Within DFT-r2SCAN, Li3Sc3Pt2Sn3 [Imm2] is found to have a density-of-states ratio g(E$_F$)/⟨g(E)⟩ (average taken on the emptier side) of 0.67 and an average electronic DOS on the emptier side of E$_F$ of 0.30 per eV per atom.